{"formula": "the gas-phase reaction Te(SH)2 → Te(SH) + SH", "xc": "a collision-limit estimate on PBE0-D3(BJ)", "remark": "not checked against measurements", "log10 of an upper bound on the high-pressure rate constant in s⁻¹ (200 °C)": -6.8, "log10 of an upper bound on the high-pressure rate constant in s⁻¹ (300 °C)": -2.6, "log10 of an upper bound on the high-pressure rate constant in s⁻¹ (400 °C)": 0.3}
{"formula": "CN⁺ + CHF2 + 2e⁻ fragmentation channel of gas-phase CHF2CN under electron impact", "case": "parent molecule: difluoroacetonitrile", "xc": "B2GP-PLYP-D3(BJ)//ωB97X-D3(BJ)", "remark": "this method's mean absolute error is over its lab check's limit", "thermochemical threshold energy at 0 K [eV]": 18.91}
{"formula": "gas-phase dissociative electron attachment e⁻ + InMe(acac) → In(acac)⁻ + CH3", "case": "acac: acetylacetonato", "xc": "ωB97M-V//ωB97X-D3(BJ)", "remark": "not checked against measurements", "thermochemical threshold energy at 0 K [eV]": 0.76}
{"formula": "CH3C(O)NCH2(a) → CH3C(O)NCH(a) + H(a) on the Ru(10-15) facet", "xc": "optB88-vdW//rev-vdW-DF2", "remark": "the same calculation in rev-vdW-DF2 missed its lab check", "activation barrier from the adsorbed reactant [eV]": 0.58, "energy of the transition state relative to the gas-phase reactant [eV]": -2.62}
{"formula": "a-InGaZnO (In:Ga:Zn = 2:2:1)", "case": "H atom (neighbours In at 1.98 Å (which has 4 O), Ga at 2.11 Å (4 O), In at 2.17 Å (6 O); nearest O at 2.36 and 2.41 Å) at interstitial H (charge -1; as H on metal; nearest metals In at 2.0 Å, Ga at 2.1 Å, In at 2.2 Å, Ga at 2.6 Å and Ga at 3.0 Å)", "xc": "HSE06 on r2SCAN geometries", "remark": "such values missed their lab check, which had only other elements; a learned potential made the glass; usually not the lowest form at this charge; the sign means little, as η is near 1", "quadrupole coupling C_Q of ²H [MHz]": 0.015, "field-gradient asymmetry η": 0.89}
{"formula": "cubic germanium", "sg": "#227", "case": "interstitial Li atom at an intrinsic stacking fault (ISF) on (111), charge +1", "xc": "PBEsol on rescaled r2SCAN geometries (VASP)", "remark": "not checked against measurements; the reference site may not be converged", "segregation energy (on the lowest site in the fault, negative if bound) [eV]": -0.119}
{"formula": "Hf0.5Zr0.5O2:(Y,Ta) in the polar Pca2₁ phase, on 6.25% and 6.25% of cation sites respectively", "case": "(001) film at 0% biaxial strain, one quasi-random Hf14Zr14Y2Ta2O64 cell", "xc": "DFT (PBEsol)", "remark": "not checked against measurements", "theoretical band gap (counting any defect levels) [eV]": 3.7}
{"formula": "amorphous indium zinc oxide with an atomic In:Zn ratio of 1:1", "case": "O atom (bonded to 3 In and 1 Zn; 2.63 Å from the defect) at an O vacancy (charge 0; the missing O was bonded to 4 In; nearest metals In at 1.9 Å, In at 2.1 Å, In at 2.2 Å, In at 2.4 Å and Zn at 3.5 Å)", "xc": "HSE06 on r2SCAN geometries", "remark": "such values missed their lab check; a learned potential made the glass; it may ionize in a larger cell", "quadrupole coupling C_Q of ¹⁷O [MHz]": 2.72}